Calculations on a neutral Sn vacancy in HfIrRhSn (I-4m2) (32-atom cell) with r2SCAN (remark: doubtful) yield a density of states within about 0.4 eV of the Fermi energy of 0.307 states/eV per atom.
Calculations on Sb incorporated on the P sublattice in Mg3Pb3P2TeO14 (P321) (site fraction 1/4) with WC (remark: doubtful: it includes the strain energy of another functional's geometry) yield a ΔE_sub of 5.14 eV.
With HISS, we obtain for Rb3LuF6 (C2/m) a calculated largest energy gap near the Fermi level of 8.923 eV and a calculated ε(lowest unoccupied) − ε(highest occupied) of 8.923 eV.
Calculations on SrLu2O4 (Cmcm) with r²SCAN+SOC yield a calculated largest energy gap near the Fermi level of 3.312 eV and a calculated ε(lowest unoccupied) − ε(highest occupied) of 3.312 eV.
With HSE06, we obtain for a neutral Bi vacancy in ZrBi (P213) (32-atom simulation cell, Zr-rich chemical potentials) (remark: doubtful: it includes the strain energy of another functional's geometry) a formation energy E_f of 1.95 eV.
Calculations on NbWSe4 (Cm) with r²SCAN+D3(BJ) yield a unit-cell parameter a of 5.855 angstrom, a lattice constant b of 3.381 angstrom, a lattice parameter c of 12.96 angstrom, a crystal density of 7.760 g/cm³, a mean nearest-neighbour (NN) spacing of 2.561 angstrom and a mean interatomic distance between tungsten and its 6 nearest neighbouring atoms of 2.546 angstrom.
With vdW-DF, we obtain for Ti2Mo2Rh(110) (I4/mmm) (t_film = 8.8 Å) (remark: doubtful: it includes the strain energy of another functional's geometry) a surface energy σ of 2.31 J m⁻².
Calculations on a neutral Rh antisite on the La site in LaYRh4Si4 (P4/mmm) (40-atom simulation cell) with HSE06 yield a density of states within about 0.4 eV of the Fermi energy of 0.312 states/eV per atom.
With PBEsol+DMFT, we obtain for FeCo7Ni2 (P3m1) a largest long-lived d-shell local moment in the paramagnetic state of 1.494 μ_B and a max. instantaneous d moment of 2.256 μ_B.
With PET-MAD-S 1.6 (machine-learned potential), we obtain for Sb incorporated on the As sublattice (site 1 of 2) in Y8SiAs4S3 (R-3m) (site fraction 1/8) a ΔE_sub of 1.03 eV.
Calculations on a neutral Se antisite on the Cu site (site 2 of 3) in Cu6MnWSe8 (P-4m2) (relative to the pure elements, supercell of 32 atoms) with HSE06 (remark: doubtful: it includes the strain energy of another functional's geometry) yield a formation energy E_f of 1.44 eV.
When PbO (phase not stated) is measured, the band gap is 2.8 eV. With TASK, we obtain for PbO (I4/m) a calculated largest energy gap near the Fermi level of 2.676 eV and a calculated ε(lowest unoccupied) − ε(highest occupied) of 2.676 eV.
With r2SCAN, we obtain for W incorporated on the Mo sublattice in SnMoO4 (I41md) (site fraction 1/4) (remark: not the ground state) a maximum local spin moment of 1.621 μ_B.
Calculations on a neutral Ti vacancy in Ti2MoCu (Fm-3m) (32-atom cell) with N12 yield a density of states within about 0.4 eV of the Fermi energy of 0.841 states/eV per atom.
Calculations on a sheet of Ge2SnF8 (C2/m) (3 layers) with HSE06 yield an effective mass of electrons of 1.02 m_0.
With r2SCAN, we obtain for SrNi2Si2(101) (I4/mmm) (t_film = 11.2 Å) a workfunction of 4.40 eV.
With r2SCAN, we obtain for Sc2S3 (C2/c) a mean atomic volume of 21.3 Å3/atom.
Calculations on Li4Zn2SiGeS8 (C2) with LDA (remark: doubtful) yield an effective mass of electrons of 0.57 m_0.
With r2SCAN, we obtain for Mo incorporated on the Ti sublattice in cubic SrTiO3 (site fraction 1/8) a unit-cell parameter a of 3.917 angstrom, a ⟨d⟩ from the doped site to its 6 NNs of 1.962 angstrom and a ΔV_atom/V_atom of 0.744 %.
Calculations on a neutral O vacancy in Rb5AuO2Po (P4/mmm) (relative to the pure elements, supercell of 36 atoms) with HSE06 yield a formation energy E_f of 3.29 eV.
With rev-vdW-DF2, we obtain for a neutral Al vacancy (site 6 of 9) in PtNiAl3 (P3m1) (relative to the pure elements, supercell of 45 atoms) (remark: doubtful: it includes the strain energy of another functional's geometry) a formation energy E_f of 2.53 eV.
Calculations on Zr4Rh4Sb3As (P-43m) with GAM yield an effective mass of electrons of 0.37 m_0.
With PET-OMAD-S (machine-learned potential), we obtain for a neutral Sc vacancy (7-fold site) in Sc3Ge4 (Cmcm) (42-atom simulation cell, Sc-rich chemical potentials) a formation energy E_f of 3.09 eV.
Calculations on NiCuTe(110) (F-43m) (t_film = 10.2 Å) with MACE-MPA-0 (machine-learned potential) yield a surface energy σ of 0.58 J m⁻².